Computed values

3C-carborundum (F-43m, cubic), point defect Al(C) by r2SCAN with HSE06 band edges (remark: a further charge may be stable; a charge may not be stable; this method missed its lab check) -> highest thermodynamically stable charge state 5 e
c-elemental silicon, Co(i)-Ge(Si), charge +1, spin 1, about C2v symmetry, nucleus: Si with 3 Si at 2.35 to 2.39 Å, 1 Ge at 2.43 Å and 1 Co at 2.44 Å, 2.44 Å from the atom with the most spin, mean of 2 alike by DD-PBE0 on HSE06 geometries (remark: the isotropic part lacks core polarization) -> ²⁹Si isotropic hyperfine coupling constant -5.08 MHz, ²⁹Si dipolar hyperfine coupling T (A∥ = a_iso + 2T) 1.60 MHz
amorphous-phase Ga2O3, O atom (bonded to 3 Ga at 1.81 to 2.05 Å), melt-quench model no. 3, without defects by LAK on r2SCAN geometries (remark: such values missed their lab check; a learned potential made the glass) -> ¹⁷O C_Q 4.55 MHz
Dy-substituted polar orthorhombic HfO2 with Dy on 12.5% of cation sites and 3.12% of the O sites vacant to compensate it, unstressed, disorder represented by a single Hf28Dy4O62 quasirandom cell by DFT-LDA (remark: not checked against measurements) -> cell length a 5.191 angstrom, unit-cell parameter b 5.018 angstrom, lattice parameter c 5.063 angstrom
gas-phase dissociative ionization e⁻ + In(tBu)2 → In(tBu) + tBu⁺ + 2 e⁻ by r2SCAN-D4//ωB97X-D3(BJ) (remark: not checked against measurements) -> thermodynamic energy threshold E_thr at 0 K 7.44 eV
phenol adsorbed on hydroxylated anatase TiO2(001), with 4.7 terminal OH per nm², not dissociated, surface concentration 0.78E14 cm-2 by RPBE-D3//r2SCAN+rVV10 (remark: not checked against measurements; the real surface's reconstruction is left out) -> energy of adsorption, negative when adsorption is favorable -0.93 eV
trinickel silicide (Ni3Si) (Pm-3m, cubic), F at a vacancy trap on the Si sublattice, F coordinated by 12 Ni, vacancy formation energy included, F referenced to F2 gas and removed Si to elemental Si by PBEsol on rescaled r2SCAN geometries (remark: not checked against measurements; it has a very soft mode at the vacancy, so its vibrations are rough) -> solution energy including r2SCAN zero-point energy 3.10 eV
SiCO glass without hydrogen (carbon content 9 at.%, represented by Si42C10O64), reaction Si-O + HF → Si-F + H-O of one molecule with one Si-O bond, at one 1.68 Å bond picked for a low product, with the attacked Si bonded to 3 O and 1 C, and the leaving O to 2 Si at an angle of 125° to the bond, at the transition state by r2SCAN+rVV10 (remark: the glass is a bond-switching model) -> imaginary normal-mode frequency with the remainder of the glass matrix immobilized 256 cm^-1, Si···O separation of the attacked centre and the leaving atom 1.85 angstrom, distance between the attacked Si and the F of the molecule 2.05 angstrom, F(molecule)–H(transferred) distance 1.05 angstrom, leaving O–transferred H separation 1.36 angstrom
antiparallel bilayer of HfS2 with its upper layer shifted 5/12 of the cell's long diagonal from AbC CbA stacking, under a vertical pressure of 2 GPa, sites lettered from the bottom, anions in capitals, AbC AcB is at 1/3 by r2SCAN+rVV10 (remark: not checked against measurements) -> energy (enthalpy) with respect to AbC AcB stacking 12.76 meV per unit cell, interlayer distance between facing atomic planes 2.903 angstrom, ΔV (top vacuum − bottom vacuum) 26.5 mV
Al(N(CH3)2)I* → AlI* + N(CH3)2* on the Al-terminated γ-TiAl(110) surface by harmonic transition-state theory on rev-vdW-DF2 (remark: this method missed its lab check on barriers) -> log10 k_fwd (s⁻¹) at 200 °C 3.6, log10 k_fwd (s⁻¹) at 300 °C 5.3, log10 k_fwd (s⁻¹) at 400 °C 6.5, log10 of the reverse rate constant in s⁻¹ at 300 °C, per site at unit coverages 8.8
periodic (100) heterostructure of rutile-structured TiO2 and GeO2, (m, n) = (7, 1) cation layers, stress σ = 0, space group P2/m by HSE06 on r2SCAN+rVV10 geometries (remark: not checked against measurements) -> calculated VBM–CBM gap 3.33 eV
ordered Hf0.5Zr0.5O2 (Cmmm, orthorhombic), point defect F(O), 4g site, 1 × Hf + 2 × Zr at avg. 2.10 Å by DD-RSH-CAM (remark: a lower state may be missing; this method missed its lab check on levels) -> PL FWHM (300 K, hole capture, initial charge 0) 0.68 eV
the gas-phase dissociative ionization e⁻ + MgH(iPr) → MgH + iPr⁺ + 2 e⁻ by r2SCAN-D4//ωB97X-D3(BJ) (remark: not checked against measurements) -> thermodynamic energy threshold E_thr at 0 K 9.25 eV
the gas-phase dissociation C2H5F → C2H5 + F, parent molecule: fluoroethane by PBE0-D3(BJ)//ωB97X-D3(BJ) (remark: not checked against measurements) -> bond dissociation energy at 0 K 4.69 eV
Ruddlesden-Popper Sr5Ti4O13, (001) film at 0% biaxial strain, space group Ccce, the ideal Ruddlesden-Popper cell's axes a ≤ b, single domain at 0 K and fixed strain by DFT-LDA (remark: the same calculation in r2SCAN+rVV10 missed its lab check; functionals disagree on whether it's polar) -> minimum principal static relative permittivity 44.3, middle eigenvalue of the static dielectric tensor 269, largest eigenvalue of the static dielectric tensor 306
step in which adsorbed CH2CHCHCH and adsorbed O react to give adsorbed CH2CHCCH and adsorbed OH on Ru(10-15) by rev-vdW-DF2 (remark: this method missed its lab check) -> E_a relative to separately adsorbed reactants 1.55 eV
monoclinic hafnium(IV) oxide (P21/c, monoclinic), point defect Rh(Hf), N↑ − N↓ equivalent to 0 μB at q = -3 and 1 μB at q = -4, higher-lying local minimum at q = -3 by DD-r2SCAN (remark: one charge is never the lowest (negative U)) -> trap level E_t − E_v (-3/-4) 5.14 eV, trap depth E_c − E_t (-3/-4) 1.44 eV
wurtzite zinc monoxide (P63mc, hexagonal), point defect Ca(Zn), electrically neutral by r2SCAN meta-GGA -> on-site force constant of Ca along the softest direction 10.8 eV/Å², Ca self-force constant in the principal direction of intermediate stiffness 13.2 eV/Å², largest eigenvalue of the on-site force-constant matrix of Ca 13.2 eV/Å²
aluminium (Al) (Fm-3m, cubic), Ni_Al at the 1/2⟨110⟩ edge dislocation, b = 1/2⟨110⟩, ξ ∥ ⟨112⟩, (111) glide plane, defect repeated periodically every 9.8 Å along the line by r2SCAN on PBEsol geometries (remark: this method missed its lab check) -> segregation energy to the dislocation, sign chosen so that positive means attraction 0.36 eV
one Al atom on free-standing monolayer 1H-MoTe2 with O in place of one Te of the upper face by rev-vdW-DF2 on r2SCAN+rVV10 geometries (remark: not checked against measurements) -> crossing barrier from the upper face to the lower face, with the landed adatom as initial state 2.59 eV, crossing barrier from the lower face to the upper face, with the landed adatom as initial state 1.53 eV
SiH2SiH2 adsorbed at the Ru/Si-terminated (110) face of CsCl-type RuSi by optB88-vdW//rev-vdW-DF2 (remark: the same calculation in rev-vdW-DF2 missed its lab check; a bond is so stretched that an adsorbate may be little more than its pieces) -> E_form using SiH4 gas and H2 gas as references -1.70 eV
bare TiN(100) slab, reaction [C5H7O2]* + Ru(tmm)(CO)3 → [C5H7O2]Ru(tmm)(CO)2* + CO (Ru(tmm)(CO)3 = tricarbonyl(trimethylenemethane)ruthenium) at a full inhibitor layer of acetylacetone (enol) (bound by Hacac → C5H7O2* + ½ H2; 3.4 per nm²), surface cell area 1.78 nm² by r2SCAN+rVV10 (remark: not checked against measurements; from a constrained structure, not a true saddle) -> energy of the transition state with respect to the separated reactants 4.68 eV
vitreous ZrO2, reaction Zr-O + H2O → Zr-OH + H-O of one molecule with one Zr-O bond, one site chosen for a low-lying TS, d(Zr–O) = 2.01 Å, ∠Zr–O–Zr = 150°, 7 O on the attacked Zr, 2 Zr on the leaving O by r2SCAN on r2SCAN+rVV10 geometries (remark: the same calculation in r2SCAN+rVV10 missed its lab check on reaction energies; a learned potential made the glass; other bonds change too; the search is unsure in glasses with a metal; the molecule falls apart with next to no barrier; the attacked bond doesn't fully break) -> energy of the product minus that of the free molecule plus the empty glass -0.41 eV
reaction [Bi(H2O)8]³⁺ + NO3⁻ ⇌ [Bi(NO3)(H2O)7]²⁺ + H2O in aqueous solution, ligand, in any protonation state: nitrate by r2SCAN-D4/SMD//B3LYP-D4 with no outer waters (remark: the same calculation in ωB97M-V/SMD missed its lab check; the method's mean absolute error on like measurements is 8.8 log units) -> common logarithm of the equilibrium binding constant at 25 °C 3.0
a-Si3N4 slab terminated by NH2 (4.3 nm⁻²) and NH (4.3 nm⁻²), reaction [C6H4S]H* + RuO4 → [C6H4S]ORuO2(OH)* at a full inhibitor layer of benzenethiol (bound by PhSH + NH2* → C6H5S* + NH3; 3.4 per nm²), at a gas pressure of 10 Pa, in a 1.16 nm² simulation cell by transition-state theory on rev-vdW-DF2//r2SCAN+rVV10 (remark: not checked against measurements; its edge-sharing tetrahedra may be unusually reactive; one patch of a glass that a learned potential made; the slab has a lower form; with estimated vibrations) -> Arrhenius activation energy of the reaction from the adsorbed state at 250 °C 0.64 eV, log10 of the first-order rate constant for reaction of the adsorbed species, in s⁻¹, at 250 °C 5.9, base-10 logarithm of the reverse rate coefficient in s⁻¹ at 250 °C -2.6, log10 γ (γ = reaction probability per collision) at 250 °C -7.7
Mo (110), bare, reaction GaCl3 → GaCl2* + Cl* at a full inhibitor layer of butanethiol (bound by BuSH → C4H9S* + ½ H2; 5.9 per nm²), less one molecule per cell,, at a gas pressure of 10 Pa, in a 1.54 nm² simulation cell by transition-state theory on optB88-vdW//r2SCAN+rVV10 (remark: not checked against measurements; from a constrained structure, not a true saddle; other bonds change too; the inhibitors move aside, over an unknown barrier; the top may be a constrained point on the way into the layer; with estimated vibrations) -> base-10 logarithm of the reverse rate coefficient in s⁻¹ at 250 °C -5.5
amorphous SiO2 with 4.1 OH per nm², reaction O-H* + HfCl4 → O-HfCl3* + HCl at a full inhibitor layer of tris(dimethylamino)(methyl)silane (bound by SiMe(NMe2)3 + H* → SiC5H15N2* + C2H7N; 1.4 per nm²), 1.45 nm² cell by ωB97M-V//r2SCAN+rVV10 (remark: not checked against measurements; one patch of a glass that a learned potential made; the slab has a lower form) -> energy of the transition state with respect to the separated reactants -0.24 eV, energy barrier with respect to the adsorbed state 0.71 eV, ΔE‡ shift of the TS level by the inhibitor (inhibited − uninhibited, best site on each) 0.48 eV, final-state energy with products adsorbed, relative to reactants at infinite separation -0.23 eV, overall reaction energy, separated reactants to separated products 0.08 eV
zinc monosulfide (ZnS) (F-43m, cubic), (110) APB with an in-plane rigid-body translation, after in-plane rigid-body translation from the ideal configuration by HSE06 on r2SCAN geometries (remark: not checked against measurements) -> fault energy per unit area 498 mJ/m²
D513 Ni2Al3(11-20) under a thin melt-quenched TiN layer, layer of 44 atoms per nm², mean of 2 samples, 135 Å² surface cell by r2SCAN meta-GGA (remark: not checked against measurements; a learned potential made the layer; so thin a layer can crystallize, which makes the result depend on the cell) -> k∥-conserving fraction of electron reflection 0.39, share of reflected electrons that change band 0.60
gaseous CH3CCl3, name: 1,1,1-trichloroethane by PBE0-D3(BJ)//ωB97X-D3(BJ) (remark: not checked against measurements) -> adiabatic IP (cation fragments into a weakly bound complex) 10.53 eV, adiabatic electron affinity (optimised anion fragmented but still loosely held together) 0.95 eV, vertical detachment energy of the anion (weakly bound fragments) 3.71 eV
co-substituted Mg_Al–O_N pair at the 180° (10-10) DW in wurtzite-phase AlN, zigzag IDB*, q = 0, defect sites (0.333, 0.667, 0) and (-0.333, 0.333, 0) in the nonpolar parent cell, 1 defect per 93 Å² by LDA on r2SCAN+rVV10 geometries (remark: not checked against measurements) -> defect binding energy at the domain wall, where positive values favour binding 0.210 eV, absolute energy difference between the two domains 0.000 eV
amorphous indium gallium zinc oxide with an atomic ratio of In:Ga:Zn = 2:2:1, Ga atom (bonded to 5 O; 3.96 Å from the defect) at interstitial H (charge -1; as H on metal; nearest metals Ga at 1.8 Å, Zn at 1.9 Å, In at 2.0 Å, Ga at 3.3 Å and Zn at 3.7 Å) by LAK on r2SCAN geometries (remark: such values missed their lab check; a learned potential made the glass; usually not the lowest form at this charge) -> ⁷¹Ga NMR quadrupolar coupling parameter C_Q 15.7 MHz